Simulation summary

HSE06 ΔSCF on r2SCAN geometries gives an O atom (neighbours Ga at 1.89 Å (which has 4 O), Zn at 2.00 Å (4 O), Zn at 2.04 Å (3 O), Zn at 2.11 Å (5 O); 2.8 Å from the defect) at an O vacancy (charge +2; the missing O was bonded to 1 Ga and 3 Zn; nearest metals Zn at 2.1 Å, Zn at 2.3 Å, Zn at 2.5 Å, Ga at 3.1 Å and Zn at 3.3 Å) in amorphous Ga-Zn-O with Ga:Zn = 1:2 (remark: not checked against measurements; a learned potential made the glass; includes a lasting rearrangement of the glass; without the cell's charged background, about 0.2 eV higher per unit of positive charge) a ΔE$_{B}$(O 1s) with respect to the pristine-film O average of 0.20 eV. TASK on r2SCAN geometries predicts that carbon-doped cubic BN (space group F-43m), 3.12% N-site substitution, 2.7×10²¹ cm⁻³ (periodic array of neutral dopants, at the undoped r2SCAN lattice, site symmetry -43m, no spin-orbit coupling) (remark: not checked against measurements; another form is close in energy, and other methods may prefer it) has a number of free holes per dopant atom of 1.